Simulation summary

α-cristobalite SiO2(101) with 4.9 single silanols per nm², reaction O-AlMeCl* + H2O + H2O → O-AlCl(OH)* + CH4 + H2O (co-reactant's ligand exchange; following O-H* + AlMe2Cl → O-AlMeCl* + CH4; the grafted Al is bonded to one O and one OH of the surface), 1.63 nm² cell; RPBE//r2SCAN+rVV10 (remark: r2SCAN+rVV10 missed its lab check on barriers); ΔE‡ (from the adsorbed state): 1.11 eV; ΔE‡ measured from the infinitely separated reactants: 0.00 eV; E_a,rev (from adsorbed products): 1.84 eV; overall energy barrier including desorption (largest rise from any state to a later one): 1.21 eV
otherwise H-passivated Si(001)-2×1 surface, reaction NH3(g) → NH2* + H* (dissociative adsorption) at neighbouring atoms of two dimers in one row (bare Si and bare Si), 2.36 nm² surface cell; RPBE//r2SCAN+rVV10 (remark: r2SCAN+rVV10 missed its lab check on barriers); ΔE‡ (from the adsorbed state): 0.42 eV; ΔE‡ measured from the infinitely separated reactants: -0.59 eV; reverse barrier: 1.49 eV